{"formula": "CoMoRu", "sg": "P63/mmc, #194", "xc": "MACE-MPA-0 (machine-learned potential)", "energy of formation [eV per atom]": 0.0}
{"formula": "Au3Cu3Pt2", "sg": "P2/c, #13", "case": "2/2 superlattice", "xc": "WC", "remark": "doubtful: it includes the strain energy of another functional's geometry", "energy of formation [eV per atom]": 0.0}